LAK ΔSCF on r2SCAN geometries gives an In atom (with a share of the trapped electrons; neighbours O at 2.15, 2.20, 2.26, 2.37 and 2.51 Å; nearest metal Ga at 2.81 Å; 1.71 Å from the defect) at an O vacancy with one H 2.6 Å away (charge -1; as H on metal; the missing O was bonded to 3 In and 1 Zn; the metals nearest to the vacant site are Ga at 1.7 Å, In at 1.7 Å, In at 2.5 Å, In at 2.9 Å and Zn at 3.2 Å) in amorphous mixed oxide of indium, gallium and zinc in the atomic proportions 4:1:1 (remark: not checked against measurements; a learned potential made the glass; metals trap two of the electrons, and in HSE06 such forms are almost never as stable as charge +1; without the cell's charged background, about 0.2 eV higher per unit of positive charge) an EB(In 3d) − ⟨EB(In 3d, defect-free film)⟩ of -0.31 eV. HSE06 ΔSCF on r2SCAN geometries predicts that an In atom (with a share of the trapped electrons; neighbours O at 2.18, 2.21 and 2.24 Å; nearest metal Ga at 2.66 Å; 1.88 Å from the defect) at an O vacancy holding one H (charge -1; as H on metal; the missing O was bonded to 1 In, 1 Ga and 1 Zn; nearest metals Ga at 1.6 Å, In at 1.9 Å, Zn at 1.9 Å, Ga at 3.2 Å and In at 3.5 Å) in a-InGaZnO4 (cooling rate 3 K/ps) (remark: not checked against measurements; a learned potential made the glass; metals trap two of the electrons, and in HSE06 such forms are almost never as stable as charge +1; includes a lasting rearrangement of the glass; without the cell's charged background, about 0.2 eV higher per unit of positive charge) has an EB(In 3d) − ⟨EB(In 3d, defect-free film)⟩ of -0.26 eV. r2SCAN ΔSCF gives an In atom (neighbours O at 2.12, 2.14, 2.15, 2.19, 2.29 and 2.45 Å; nearest metal Ga at 3.16 Å; 2.88 Å from the defect) at interstitial H (charge +1; as a hydroxyl; nearest metals Ga at 2.5 Å, Zn at 2.6 Å, Zn at 2.8 Å, In at 2.9 Å and In at 2.9 Å) in amorphous mixed oxide of indium, gallium and zinc in the atomic proportions 2:3:1 (remark: not checked against measurements; a learned potential made the glass; without the cell's charged background, about 0.2 eV higher per unit of positive charge) an EB(In 3d) − ⟨EB(In 3d, defect-free film)⟩ of 0.31 eV. HSE06 ΔSCF on r2SCAN geometries predicts that an In atom (neighbours O at 2.03, 2.04, 2.05 and 2.10 Å; nearest metal Ga at 3.14 Å; 2.17 Å from the defect) at an O vacancy (charge +2; the missing O was bonded to 3 In; nearest metals In at 2.2 Å, In at 2.3 Å, In at 2.4 Å, Ga at 3.6 Å and Ga at 3.8 Å) in amorphous indium gallium oxide with an atomic In:Ga ratio of 3:1 (remark: not checked against measurements; a learned potential made the glass; includes a lasting rearrangement of the glass; without the cell's charged background, about 0.2 eV higher per unit of positive charge) has an EB(In 3d) − ⟨EB(In 3d, defect-free film)⟩ of 0.61 eV.